When trigonal Hf3Mo2CrN6 [P3m1] (-2% uniaxial strain parallel to [11-20]) is calculated with PBEsol (remark: not the ground state), the V/N is 10 A^3/atom.
When a two-dimensional crystal of PtMoTe4 is calculated with PBEsol, the density of states N(E) averaged over approximately EF ± 0.2 eV is 0.794 states/eV per atom and the maximum local spin moment is 0.000 μB.
We ran PBEsol on monoclinic Pb7S5Te2 [C2/m] (+1.5% uniaxial strain parallel to [010]) and found that its d_max from S to its first coordination shell is 3.069 Å and its average transverse strain is -0.491 %.
We ran PBE on rhombohedral Li2BiNbO6 [R3] (+2% equibiaxial strain in (10-10)) (remark: doubtful) and found that its harmonic average of the effective mass of holes over crystal directions is 3.344 mₑ.
We ran PBEsol on tetragonal MnFeNi2 [I-4m2] (-0.75% uniaxial strain parallel to [100]) (remark: not the ground state; doubtful: the cells may be in different spin or electronic states, so their differences needn't come from the stated change) and found that its density of states N(E) averaged over approximately EF ± 0.2 eV is 0.950 states/eV per atom, its average vF is 2.392 10⁵ m/s, its spin polarisation of the electronic states near the Fermi level is -20.90 %, its maximum local spin moment is 3.026 μB, its strain energy per atom is 5.653 meV/atom and its stress along the uniaxial loading direction (positive for tension) is -1.151 GPa.
When monoclinic Sn3Ge3N8 [Pm] (-2.25% equibiaxial strain in (001)) is calculated with PET-OMat-S (machine-learned potential), the strain energy per atom is 7.800 meV/atom and the avg. in-plane stress (+ = tension) is -3.969 GPa.
We ran PET-OMat-S (machine-learned potential) on TlSe-type InGaSe2 (-1.5% equibiaxial strain in (110)) and found that its V/N is 26 A^3/atom.
When rhombohedral CdRuP2 [R3m] is calculated with PBE (remark: doubtful: the average over energy may be far from the value at the Fermi level itself, and can even change the other way), the density of states N(E) averaged over approximately EF ± 0.2 eV is 0.832 states/eV per atom.
When orthorhombic YScInN3 [Imm2] is calculated with PET-OMat-S (machine-learned potential), the B0 is 161 GPa.
We ran PBE+D3(BJ) on monoclinic CdSbS3 [C2/m] and found that its V/N is 24 A^3/atom.
We ran PBE on hexagonal Ge3Si3N8 [P-6] (+2% uniaxial strain parallel to [0001]) and found that its strain energy per atom is 5.539 meV/atom and its stress along the uniaxial loading direction (positive for tension) is 7.849 GPa.
We ran PBEsol on tetragonal Hf2GeSiO8 [I-4] and found that its electron band mass is 1.17 mₑ.
When orthorhombic LiAlNb2O6 [Pmm2] (P = 6 GPa) is calculated with r2SCAN, the V/N is 11 A^3/atom.
We ran LDA on rhombohedral Li2TaNbO6 [R3] (P = 1.5 GPa) (remark: doubtful) and found that its harmonic average of the effective mass of holes over crystal directions is 3.123 mₑ.
When monoclinic TaNbO5 [Pm] (+2% [001] uniaxial strain, lateral dimensions fixed) is calculated with LDA (remark: doubtful), the harmonic average of the effective mass of holes over crystal directions is 2.027 mₑ.
We ran HSE06@PBE on rhombohedral Ba2PCl [R-3m] (+4.5% [1-100] uniaxial strain, lateral dimensions fixed) and found that its calculated energy band gap is 1.7 eV.
We ran PET-MAD-S 1.6 (machine-learned potential) on TiTaMoSi6 [P2] and found that its enthalpy of formation is -0.5 eV atom⁻¹.
When trigonal TaMoS2Se2 [P3m1] (P = 1.5 GPa) is calculated with PBE+D3(BJ), the DOS at the Fermi level is 0.500 states/eV per atom.
When Co3Pt2Ni3 [Pm] is calculated with PBEsol, the density of states N(E) averaged over approximately EF ± 0.2 eV is 1.137 states/eV per atom, the spin polarisation of the electronic states near the Fermi level is -70.66 % and the maximum local spin moment is 1.794 μB.
We ran MACE-MPA-0 (machine-learned potential) on CuAu-ordered GaAlN2 and found that its V/N is 11 A^3/atom.
We ran PET-MAD-S 1.6 (machine-learned potential) on NbMoN2 [P-3m1] (+1% biaxial strain in the (0001) plane) and found that its strain energy per atom is 3.283 meV/atom and its avg. in-plane stress (+ = tension) is 5.000 GPa.
We ran PBEsol on Sc3AlN4 [I4/mmm] (+1% biaxial strain in the (001) plane, other dimensions held) and found that its calculated energy band gap is 0.3 eV.
When Fe2PtPd [Cmmm] is calculated with PBEsol, the V/N is 13 A^3/atom.
When tetragonal SrSiN2 [P4/nmm] is calculated with PET-MAD-S 1.6 (machine-learned potential), the B0 is 148 GPa.